C2H12ClNNa2O8P2 in P21/m by r2SCAN+rVV10 -> 1D u_rms(Cl) at 0 K 0.064 Å